tetragonal Zr-Fe-Ag compound Zr4FeAg (P4/mcc, #124)
functional: PET-OMat-S (machine-learned potential)
G_VRH: 25.25 GPa
Hill-averaged Young's modulus: 69.71 GPa
elastic modulus C11: 126.5 GPa
elastic modulus C12: 96.87 GPa
elastic modulus C13: 65.95 GPa
elastic modulus C33: 164.2 GPa

tetragonal titanium rhodium germanide (TiRh2Ge) (I4/mmm, #139)
functional: PET-OMAD-S (machine-learned potential)
G_VRH: 75.15 GPa
Hill-averaged Young's modulus: 200.8 GPa
Poisson's ratio (Hill): 0.336
isotropic aggregate V_P: 5.571 km s⁻¹
polycrystalline shear wave velocity: 2.771 km s⁻¹
Θ_D (elastic): 385.6 K

orthorhombic HfGeO4 (P2_12_12, #18)
functional: MACE-MPA-0 (machine-learned potential)
G_VRH: 79.19 GPa
Hill-averaged Young's modulus: 207.9 GPa
Poisson's ratio (Hill): 0.313
isotropic aggregate V_P: 6.033 km s⁻¹
polycrystalline shear wave velocity: 3.149 km s⁻¹
Θ_D (elastic): 472.8 K

monoclinic Ga2AuAgZrMg2 (P2/m, #10)
functional: PET-MAD-S 1.6 (machine-learned potential)
G_VRH: 43.93 GPa
Hill-averaged Young's modulus: 112.7 GPa
largest normal-mode wavenumber at the simulation cell's Brillouin-zone center: 288.1 cm^-1
energy relative to the composition-weighted average of Mg2ZrAu2Ga2 and Mg2ZrAg2Ga2 in their R-3m forms: 2.819 meV per atom
Poisson's ratio (Hill): 0.283
isotropic aggregate V_P: 4.435 km s⁻¹

MnNbO4 (I-4m2)
functional: PET-OMat-S (machine-learned potential)
remark: doubtful: it relaxed to a cell whose proportions differ from the given one's by over 8%
G_VRH: 46.35 GPa
Hill-averaged Young's modulus: 126.3 GPa
elastic modulus C11: 311.0 GPa
elastic modulus C12: 114.0 GPa
elastic modulus C13: 106.5 GPa
elastic modulus C33: 169.1 GPa

SrMoF6 (I4/m)
functional: SevenNet-0 (machine-learned potential)
G_VRH: 14.78 GPa
Hill-averaged Young's modulus: 37.87 GPa
elastic modulus C11: 36.56 GPa
elastic modulus C12: 25.82 GPa
elastic modulus C13: 7.26 GPa
elastic modulus C33: 121.5 GPa

monoclinic W-Mo compound W5Mo7 (C2/m, #12)
functional: MACE-MPA-0 (machine-learned potential)
G_VRH: 131.1 GPa
Hill-averaged Young's modulus: 347.8 GPa
Poisson's ratio (Hill): 0.327
isotropic aggregate V_P: 6.047 km s⁻¹
polycrystalline shear wave velocity: 3.069 km s⁻¹
Θ_D (elastic): 408.0 K

Au2Ag3Zn6 (C2/m)
functional: PBEsol
G_VRH: 24.52 GPa
Hill-averaged Young's modulus: 68.29 GPa
Poisson's ratio (Hill): 0.393
isotropic aggregate V_P: 3.651 km s⁻¹
polycrystalline shear wave velocity: 1.535 km s⁻¹
Θ_D (elastic): 204.7 K

hexagonal Nb-V-Fe compound Nb2V3Fe (P6_3/mmc, #194)
functional: PET-OMat-S (machine-learned potential)
G_VRH: 70.35 GPa
Hill-averaged Young's modulus: 187.3 GPa
elastic modulus C11: 272.0 GPa
elastic modulus C12: 126.5 GPa
elastic modulus C13: 148.0 GPa
elastic modulus C33: 281.9 GPa

rhombohedral tin mercury sulfide (SnHgS2) (R-3m, #166)
functional: PBEsol
G_VRH: 13.61 GPa
Hill-averaged Young's modulus: 34.58 GPa
elastic modulus C11: 86.07 GPa
elastic modulus C12: 26.65 GPa
elastic modulus C13: 9.99 GPa
elastic modulus C33: 20.32 GPa

orthorhombic Sr-Mg-Ag compound SrMg2Ag (Cmcm, #63)
functional: PET-OMAD-S (machine-learned potential)
G_VRH: 16.59 GPa
Hill-averaged Young's modulus: 42.43 GPa
Poisson's ratio (Hill): 0.279
isotropic aggregate V_P: 3.731 km s⁻¹
polycrystalline shear wave velocity: 2.067 km s⁻¹
Θ_D (elastic): 231.1 K

BaSrPdAg (C2)
functional: PET-OMat-S (machine-learned potential)
G_VRH: 13.77 GPa
Hill-averaged Young's modulus: 35.29 GPa
Poisson's ratio (Hill): 0.281
isotropic aggregate V_P: 2.822 km s⁻¹
polycrystalline shear wave velocity: 1.557 km s⁻¹
Θ_D (elastic): 162.6 K

monoclinic tantalum niobium telluride (Ta2Nb3Te4) (Cm, #8)
functional: MACE-MPA-0 (machine-learned potential)
G_VRH: 31.54 GPa
Hill-averaged Young's modulus: 84.56 GPa
largest normal-mode wavenumber at the simulation cell's Brillouin-zone center: 194.7 cm^-1
Poisson's ratio (Hill): 0.340
isotropic aggregate V_P: 3.634 km s⁻¹
polycrystalline shear wave velocity: 1.788 km s⁻¹

monoclinic calcium yttrium oxide (CaYO4) (Cm, #8)
functional: MACE-MPA-0 (machine-learned potential)
G_VRH: 36.99 GPa
Hill-averaged Young's modulus: 98.06 GPa
Poisson's ratio (Hill): 0.326
isotropic aggregate V_P: 6.169 km s⁻¹
polycrystalline shear wave velocity: 3.137 km s⁻¹
Θ_D (elastic): 432.1 K

La4Ni3PdZn2 (Cm)
functional: MACE-MPA-0 (machine-learned potential)
G_VRH: 16.71 GPa
Hill-averaged Young's modulus: 46.06 GPa
largest normal-mode wavenumber at the simulation cell's Brillouin-zone center: 155.6 cm^-1
energy relative to the composition-weighted average of La2Ni2Zn and La2Pd2Zn in their Immm forms: -1.000 meV per atom
Poisson's ratio (Hill): 0.378
isotropic aggregate V_P: 3.369 km s⁻¹

orthorhombic Sc4CTeS (Imma, #74)
functional: MACE-MPA-0 (machine-learned potential)
G_VRH: 28.45 GPa
Hill-averaged Young's modulus: 70.91 GPa
largest normal-mode wavenumber at the simulation cell's Brillouin-zone center: 479.0 cm^-1
Poisson's ratio (Hill): 0.246
isotropic aggregate V_P: 4.778 km s⁻¹
polycrystalline shear wave velocity: 2.773 km s⁻¹

monoclinic Sc5GeSe5 (C2/m, #12)
functional: PET-OMAD-S (machine-learned potential)
G_VRH: 42.45 GPa
Hill-averaged Young's modulus: 104.9 GPa
Poisson's ratio (Hill): 0.236
isotropic aggregate V_P: 5.008 km s⁻¹
polycrystalline shear wave velocity: 2.945 km s⁻¹
Θ_D (elastic): 350.3 K

trigonal ordered MgSe0.5Te0.5 (P3m1, #156)
functional: PET-MAD-S 1.6 (machine-learned potential)
G_VRH: 13.04 GPa
Hill-averaged Young's modulus: 35.32 GPa
elastic modulus C11: 60.58 GPa
elastic modulus C12: 32.67 GPa
elastic modulus C13: 27.85 GPa
elastic modulus C33: 67.50 GPa

MnFe3Co2 (Cmmm)
functional: PET-OMat-S (machine-learned potential)
G_VRH: 89.61 GPa
Hill-averaged Young's modulus: 227.3 GPa
Poisson's ratio (Hill): 0.268
isotropic aggregate V_P: 5.875 km s⁻¹
polycrystalline shear wave velocity: 3.306 km s⁻¹
Θ_D (elastic): 485.3 K

tetragonal Ba-Al-Sn compound BaAl2Sn2 (P4/nmm, #129)
functional: PET-OMAD-S (machine-learned potential)
G_VRH: 14.00 GPa
Hill-averaged Young's modulus: 38.14 GPa
elastic modulus C11: 59.99 GPa
elastic modulus C12: 39.83 GPa
elastic modulus C13: 37.09 GPa
elastic modulus C33: 67.43 GPa

trigonal Hf2CN4 (P-3m1, #164)
functional: SevenNet-0 (machine-learned potential)
G_VRH: 32.03 GPa
Hill-averaged Young's modulus: 90.09 GPa
elastic modulus C11: 214.6 GPa
elastic modulus C12: 117.9 GPa
elastic modulus C13: 120.2 GPa
elastic modulus C33: 318.2 GPa

orthorhombic barium indium arsenide (BaInAs) (Pnma, #62)
functional: PET-OMat-S (machine-learned potential)
G_VRH: 18.26 GPa
Hill-averaged Young's modulus: 46.24 GPa
Poisson's ratio (Hill): 0.266
isotropic aggregate V_P: 3.241 km s⁻¹
polycrystalline shear wave velocity: 1.830 km s⁻¹
Θ_D (elastic): 188.6 K

MgTi2Sn (P4/mmm)
functional: PET-MAD-S 1.6 (machine-learned potential)
G_VRH: 54.03 GPa
Hill-averaged Young's modulus: 135.1 GPa
elastic modulus C11: 136.1 GPa
elastic modulus C12: 68.85 GPa
elastic modulus C13: 63.54 GPa
elastic modulus C33: 147.8 GPa

orthorhombic sodium indium iodide (NaIn2I3) (Immm, #71)
functional: PET-OMat-S (machine-learned potential)
G_VRH: 5.96 GPa
Hill-averaged Young's modulus: 15.62 GPa
Poisson's ratio (Hill): 0.310
isotropic aggregate V_P: 2.249 km s⁻¹
polycrystalline shear wave velocity: 1.179 km s⁻¹
Θ_D (elastic): 114.0 K

Hg2Zn5Cd3S2Te8 (P1)
functional: Stillinger-Weber (force field)
G_VRH: 22.60 GPa
Hill-averaged Young's modulus: 59.85 GPa
largest normal-mode wavenumber at the simulation cell's Brillouin-zone center: 409.4 cm^-1
energy relative to the composition-weighted average of HgZn4STe4 and HgCd4STe4 in their I-4 forms: 5.489 meV per atom
Poisson's ratio (Hill): 0.324
isotropic aggregate V_P: 3.755 km s⁻¹

BaAs2Te2Se6 (P-1)
functional: PET-OMat-S (machine-learned potential)
G_VRH: 5.46 GPa
Hill-averaged Young's modulus: 14.43 GPa
Poisson's ratio (Hill): 0.322
isotropic aggregate V_P: 2.122 km s⁻¹
polycrystalline shear wave velocity: 1.089 km s⁻¹
Θ_D (elastic): 112.8 K

orthorhombic AlTi4CNO (Imm2, #44)
functional: MACE-MPA-0 (machine-learned potential)
G_VRH: 84.06 GPa
Hill-averaged Young's modulus: 212.2 GPa
largest normal-mode wavenumber at the simulation cell's Brillouin-zone center: 586.2 cm^-1
energy relative to the composition-weighted average of Ti4AlC2O and Ti4AlN2O in their P-6m2 forms: -11.20 meV per atom
Poisson's ratio (Hill): 0.262
isotropic aggregate V_P: 7.479 km s⁻¹

monoclinic Al2Si2O7 (P2_1/c, #14)
functional: rigid-ion Morse (force field)
G_VRH: 85.48 GPa
Hill-averaged Young's modulus: 215.8 GPa
Poisson's ratio (Hill): 0.263
isotropic aggregate V_P: 8.976 km s⁻¹
polycrystalline shear wave velocity: 5.093 km s⁻¹
Θ_D (elastic): 778.0 K

Cs2In2As2O (C2/m)
functional: r2SCAN
G_VRH: 17.04 GPa
Hill-averaged Young's modulus: 41.34 GPa
Poisson's ratio (Hill): 0.213
isotropic aggregate V_P: 3.001 km s⁻¹
polycrystalline shear wave velocity: 1.812 km s⁻¹
Θ_D (elastic): 191.4 K

Ta2RuNi5 (Cmmm)
functional: SevenNet-l3i5 (machine-learned potential)
G_VRH: 63.99 GPa
Hill-averaged Young's modulus: 175.1 GPa
largest normal-mode wavenumber at the simulation cell's Brillouin-zone center: 260.2 cm^-1
Poisson's ratio (Hill): 0.368
isotropic aggregate V_P: 5.025 km s⁻¹
polycrystalline shear wave velocity: 2.297 km s⁻¹

Mg2LaPt (Cmcm)
functional: SevenNet-l3i5 (machine-learned potential)
G_VRH: 14.61 GPa
Hill-averaged Young's modulus: 40.48 GPa
largest normal-mode wavenumber at the simulation cell's Brillouin-zone center: 219.2 cm^-1
Poisson's ratio (Hill): 0.385
isotropic aggregate V_P: 3.413 km s⁻¹
polycrystalline shear wave velocity: 1.476 km s⁻¹

orthorhombic In2Ga6As2Bi5Sb (Fmm2, #42)
functional: PET-OMAD-S (machine-learned potential)
G_VRH: 18.99 GPa
Hill-averaged Young's modulus: 49.72 GPa
largest normal-mode wavenumber at the simulation cell's Brillouin-zone center: 212.6 cm^-1
energy relative to the composition-weighted average of InGa3AsSb3 and InGa3AsBi3 in their Pmm2 forms: 3.337 meV per atom
Poisson's ratio (Hill): 0.309
isotropic aggregate V_P: 3.196 km s⁻¹